Simulation summary

## MgCdO2 (R-3m)
r²SCAN results
effective mass of electrons: 0.26 m0

## K4CuZn3F12 (Im-3m, No. 229)
HSE results
highest Cu on-site moment magnitude within atom-centered spheres: 0.84 μB

## CsCl-type VFe
r²SCAN results
per-atom electron population of the occupied V(3d) states: 3.9
barycentre of the filled part of the V 3d band referenced to the Fermi energy: -2.40 eV
per-atom electron population of the occupied Fe(3d) states: 6.7
barycentre of the filled part of the Fe 3d band referenced to the Fermi energy: -3.09 eV

## La2MgZn6 (P-3m1, No. 164)
r²SCAN results
main component V_zz of the EFG tensor at La: -2.85 ×10²¹ V/m²
La quadrupolar asymmetry parameter η_Q: 0.00
magnitude of C_Q(La): 14.2 MHz
highest NQR transition frequency for La: 3.05 MHz
main component V_zz of the EFG tensor at Mg: 0.65 ×10²¹ V/m²
Mg quadrupolar asymmetry parameter η_Q: 0.00

## PuNiAs (P63/mmc, No. 194)
r²SCAN results
main component V_zz of the EFG tensor at Ni: 4.19 ×10²¹ V/m²
Ni quadrupolar asymmetry parameter η_Q: 0.00
magnitude of C_Q(Ni): 16.4 MHz
highest NQR transition frequency for Ni: 8.21 MHz
main component V_zz of the EFG tensor at As: -3.72 ×10²¹ V/m²
As quadrupolar asymmetry parameter η_Q: 0.00

## CaIn2As2 (R-3m, No. 166)
r2SCAN+rVV10 results
shear modulus of elasticity: 34.0 GPa
E: 84.6 GPa
Poisson ratio: 0.24
density: 5.26 g/cm^3
bulk modulus under hydrostatic loading: 55.1 GPa
A^U: 0.52

## PdCu3Al2 (C2/m, No. 12)
r²SCAN results
colour parameter L*: 78
CIELAB a*: 7
CIELAB yellow-blue coordinate b*: 2
CIELAB chroma: 7

## GaCrS3 (C2/c, No. 15)
r²SCAN results
m_n* at 4° to the bc-plane normal: 2.2 m0
electron effective mass along [010]: 3.0 m0
electron effective mass along a direction 4° from [001]: 5.2 m0